Task: estimate the r2SCAN result for Ag2IrO4 (P2/m, #10).
Answer: ΔEf -0.46 eV per atom

Task: estimate the r2SCAN result for LaB2C (R-3m, #166) (treated as non-magnetic).
Answer: ΔEf -0.52 eV per atom

Q: What does HSE06+D3 give for Pb15HgO16 (Cm, #8)?
A: The ΔEf is -0.97 eV per atom.

Task: estimate the r2SCAN result for V2Mo2O11 (R-3m, #166).
Answer: ΔEf -2.15 eV per atom

Task: estimate the HSE06 result for Sr2BeN2 (C2/m, #12).
Answer: ΔEf -0.72 eV per atom

Task: estimate the r2SCAN result for PuNi2Si2 (I4/mmm, #139).
Answer: ΔEf -0.74 eV per atom

Q: What does r2SCAN give for Sr2BeO3 (Cmce, #64)?
A: The ΔEf is -2.97 eV per atom.

Q: What does HSE06+D3 give for Tl2TeO2F4 (C2/m)?
A: The ΔEf is -1.65 eV per atom.

Task: estimate the optB86b-vdW result for ZrNF (Pmmn).
Answer: ΔEf -2.64 eV per atom

Q: What does r2SCAN give for Li5Cu2Ni3O10 (P-1)?
A: The ΔEf is -1.43 eV per atom.

Q: What does r2SCAN give for monoclinic double perovskite Sr2CaMoO6?
A: The ΔEf is -2.94 eV per atom.

Task: estimate the r2SCAN result for TiCu2P (I41/amd, #141).
Answer: ΔEf -0.63 eV per atom

Task: estimate the r2SCAN+rVV10 result for Nb3Ir (Pm-3n).
Answer: ΔEf -0.48 eV per atom

Task: estimate the r2SCAN+rVV10 result for Fe2In2S5 (P2/c, #13).
Answer: ΔEf -0.56 eV per atom

Task: estimate the r2SCAN result for VNi8 (I4/mmm).
Answer: ΔEf -0.09 eV per atom

Task: estimate the HSE06 result for Mg2ZnS3 (Cc).
Answer: ΔEf -1.36 eV per atom